First-principles data

| formula | space group | functional | volume per atom [Å3/atom] |
|---|---|---|---|
| monoclinic Br$_{8}$Co$_{2}$Np | C2/m | r²SCAN+U+rVV10 | 31 |
| monoclinic Ce$_{3}$K$_{2}$S$_{6}$ | C2/m | r²SCAN+rVV10 | 30 |
| orthorhombic Ga$_{2}$IrSr | Cmcm | r2SCAN meta-GGA | 21 |
| tetragonal Ga$_{4}$Ir$_{5}$Ti | P4/mmm | r2SCAN meta-GGA | 14 |
| cubic Mn$_{2}$RuSi | F$\bar{4}$3m | r2SCAN meta-GGA | 13 |
| Y3Rh2Ge7 | Cmmm | r2SCAN meta-GGA | 19 |
| monoclinic Cr$_{3}$Rh$_{7}$ | C2/m | r2SCAN meta-GGA | 14 |
| BaTiSe3 | Cc | r²SCAN+rVV10 | 26 |
| tetragonal Cl$_{10}$Mn$_{3}$Rb$_{4}$ | I4/mmm | r²SCAN+U+rVV10 | 27 |
| tetragonal GeS$_{5}$Sn$_{4}$ | I4 | r2SCAN meta-GGA | 24 |
| rhombohedral AgBPt | R$\bar{3}$m | r2SCAN meta-GGA | 14 |
| CsRbGeSe2S | C2/m | r²SCAN+rVV10 | 34 |
| hexagonal Al$_{7}$Ca$_{6}$Ir$_{5}$ | P6$_{3}$/mcm | r2SCAN meta-GGA | 19 |
| orthorhombic Fe$_{10}$O$_{29}$Sr$_{10}$ | Pmmm | r²SCAN+U | 12 |
| Cs3Ce2AgS6 | C2/m | r²SCAN+rVV10 | 29 |
| triclinic K$_{2}$Sb$_{2}$Se$_{5}$ | P$\bar{1}$ | r²SCAN+rVV10 | 32 |
| rhombohedral Al$_{2}$Au$_{4}$Hf | R$\bar{3}$m | r2SCAN meta-GGA | 18 |
| monoclinic Cr$_{3}$Fe$_{2}$O$_{12}$ | P2$_{1}$/c | r²SCAN+U | 14 |
| CoThBr | P-3m1 | r²SCAN+rVV10 | 25 |
| monoclinic Cs$_{2}$F$_{6}$Li$_{2}$Ni | C2/m | r²SCAN+U | 15 |
| monoclinic Ag$_{2}$CdF$_{8}$Ga | P2/m | r2SCAN meta-GGA | 14 |
| La2PdSi2 | C2/m | r2SCAN meta-GGA | 24 |
| orthorhombic CuPtS$_{3}$Sb | P2$_{1}$2$_{1}$2$_{1}$ | r2SCAN meta-GGA | 20 |
| tetragonal Li$_{2}$Mg$_{2}$PdRhZn$_{2}$ | P$\bar{4}$m2 | r2SCAN meta-GGA | 15 |
| tetragonal HfRh$_{6}$V | P4/mmm | r2SCAN meta-GGA | 14 |
| cubic CoRuZr$_{2}$ | Fm$\bar{3}$m | r2SCAN meta-GGA | 17 |
| tetragonal Rh$_{2}$RuZr$_{3}$ | P4/mmm | r2SCAN meta-GGA | 18 |
| KNpVBr6 | P-31c | r²SCAN+U | 36 |
| monoclinic Br$_{6}$Cu$_{2}$K$_{2}$Na | C2/m | r²SCAN+U+rVV10 | 30 |
| monoclinic CsNpO$_{4}$ | P2$_{1}$/c | r2SCAN meta-GGA | 19 |
| Rb3PuBr7 | Cm | r²SCAN+rVV10 | 38 |
| orthorhombic AgCa$_{4}$Pt$_{3}$ | Pmm2 | r2SCAN meta-GGA | 24 |